First-principles data

compound; symmetry; method; bulk modulus [GPa]
La2FeTiAsN3; P4/nmm; r2SCAN meta-GGA; 113